| Crystal | Symmetry | System | Method | Remark | Result | experimental value |
|---|---|---|---|---|---|---|
| tetragonal Ni2 Pt1 Si1 | I4/mcm | - | linear response in PBEsol | - | electron-phonon coupling λ 0.08 | - |
| orthorhombic Br3 Nb1 O1 | Imm2 | - | an independent-particle absorption spectrum (r²SCAN+D4, shifted to HSE06's gap) | by direct transitions alone, 0.10 eV above the indirect gap | photon energy at which absorption reaches 1 per μm 2.85 eV | - |
| orthorhombic Hf1 S2 | Pnma | - | r²SCAN+rVV10 | - | magnetic moment 0.00 μB/atom | - |
| triclinic O7 P1 S1 Sb1 | P1 | element: Sb | r²SCAN, calibrated | - | isomer shift of ¹²¹Sb -7.77 mm/s | - |
| triclinic Bi1 F7 Hg2 Pb1 | P1 | - | DD-r²SCANH with spin-orbit coupling | - | calculated band gap 5.39 eV | - |
| tetragonal Cu4 S4 Ti1 | I-42m | - | r²SCAN | - | formation energy -0.73 eV/atom | - |
| orthorhombic Cd1 Fr4 P2 | Pnnm | - | r²SCAN+rVV10 | - | calculated band gap 0.55 eV | - |
| CaHgPb6 | Fm-3m | - | anisotropic Eliashberg theory in PBEsol | - | superconducting temperature by anisotropic Eliashberg theory 1.9 K | - |
| trigonal Ba1 Cl6 La1 Na1 | P3 | - | r²SCAN+rVV10 | - | magnetic moment 0.00 μB/atom | - |
| orthorhombic Bi2 Se3 | Pnnm | - | r²SCAN | - | formation energy -0.43 eV/atom | Bi2 Se3 (R-3m): formation enthalpy = -33.45 kcal/mol (298 K, thermochemical measurement) |
| Pd4InPbBi2 | Cm | - | r²SCAN, for the best-conducting or the mean polarisation | - | energy of the lowest plasmon for the best-conducting or the mean polarisation 10.85 eV | - |
| hexagonal Ba1 In1 Sn4 | P6/mmm | - | r²SCAN | - | volume 30.5 Å³/atom | - |
| Rb2K2I | P4/mmm | - | r²SCAN+rVV10 | - | volume 67.8 Å³/atom | - |
| monoclinic Hg2 O12 S3 Zn2 | C2/c | - | HSE06 | - | calculated band gap 4.50 eV | - |
| TaVC2 | R-3m | - | r²SCAN, for the best-conducting or the mean polarisation | above a zero of ε1 at 1.98 eV that is too damped to count | energy of the lowest plasmon for the best-conducting or the mean polarisation 11.61 eV | - |
| Heusler ScNi$_{2}$Al | - | - | r²SCAN | - | resistivity at 300 K 13.4 μΩ cm | - |